DFT results

[DFT (r2SCAN)] Gd2VO4(AsO4) in I-4m2: V/N = 13.7 Å³ per atom
[r2SCAN+U] CoNpO6Rb2 in I4/mmm: V/N = 15.6 Å³ per atom
[DFT (r2SCAN)] C4Ca3O12Sr in R32: V/N = 13.0 Å³ per atom
[DFT (r2SCAN)] F2NaO2Sb in P21/c: V/N = 12.6 Å³ per atom
[DFT (r2SCAN)] Hf4N2PZn in P-6m2: V/N = 15.1 Å³ per atom
[DFT (r2SCAN)] Ti2IrAu2 in Cmmm: V/N = 16.6 Å³ per atom
[DFT (r2SCAN)] GeIr2Si in P21/m: V/N = 14.9 Å³ per atom
[DFT (r2SCAN)] PtAl in C2/m: V/N = 14.6 Å³ per atom